Simulation summary

At the one-shot HSE06 on r2SCAN+rVV10 orbitals and geometries level, a free-standing (110) film of 16 cation layers cut from polar orthorhombic (Pca21) Hf0.5Zr0.5O2 (polar axis c, Hf and Zr in alternate planes, bare) (remark: this method missed its lab check; the k-mesh can miss a band edge) shows an ionization energy (IE) from the bulk VBM to the mean vacuum level of the two faces of 6.91 eV.
At the one-shot HSE06 on r2SCAN+rVV10 orbitals and geometries level, a freestanding (111)-oriented monoclinic ZrO₂ (P21/c) thin film with a thickness of 5 cation layers (HF coverage of 1 per 49 Å² on each side) (remark: this method missed its lab check; sensitive to the arrangement of H; the k-mesh can miss a band edge) shows an ionization energy (IE) from the bulk VBM to the mean vacuum level of the two faces of 8.38 eV.